cubic yttria (Ia-3), defect pair of a native O interstitial and a Zr-for-Y substitution, charge +1, C1 symmetry, local vibrational mode: the only one, mainly a stretch of O-O | HSE06 at r2SCAN's lattice (remark: its lab check passed, but had no case like this) | harmonic vibrational wavenumber 1003 cm⁻¹
noncrystalline SiO2 with a mixed termination of Me3SiO (2.1 per nm²) and OH (2.1 per nm²), etch step (*O)3Si(OH) + HF(g) + NH3(g) → (*O)3SiF + H2O(g) + NH3(g) (HF replacing OH, with NH3 as the proton's relay), at the Si that starts bonded to O at 1.60, O at 1.61, O at 1.62 and O at 1.65 Å, whose 1.62 Å bond breaks, 1.45 nm² cell | RPBE//r2SCAN+rVV10 (remark: r2SCAN+rVV10 missed its lab check on barriers; one patch of a glass that a learned potential made; one site of one small amorphous model) | transition-state energy relative to the separated reactants 0.68 eV | backward barrier from the surface-bound products 1.31 eV